DD-r²SCANH with spin-orbit coupling run on NaAlSeS (Pna2₁, orthorhombic) finished: computed band gap = 5.12 eV
r2SCAN run on CaIn (Pm-3m, cubic) finished: width of the spectral range with hyperbolic behavior = 0.00 eV, color coordinate a* = 10, colour coordinate b* = 2, plasma energy (minimum over polarisation directions) = 6.38 eV, total solar absorptance of a smooth, flat surface = 33 %, plasmonic quality factor −ε1/ε2 at 250 nm = 0.25
r2SCAN run on chalcopyrite magnesium germanium phosphide finished: density ρ = 2.99 g cm⁻³, energy above the convex hull of competing phases = 4 meV per atom, atomisation energy per atom = 3.49 eV per atom [experimental value: MgGeP2 (sphalerite, F-43m): density 2.92 g/cm³ (298 K, X-ray)]
Boltzmann equation in r²SCAN run on CdTh(PO₄)₂ (P-1, triclinic), temperature: 300 finished: isotropic average of the lattice thermal conductivity at 300 K at the r2SCAN level = 2 W/m·K, smallest eigenvalue of the κL tensor at 300 K (r2SCAN-BTE) = 1.70 W/m·K, r2SCAN Boltzmann-transport lattice thermal conductivity anisotropy (highest/lowest direction) at 300 K = 1.37, average frequency-normalised phonon broadening at 300 K at the r2SCAN level = 2.7 %, fraction of the phonon thermal conductivity carried by interband tunneling at 300 K (r2SCAN BTE) = 20 %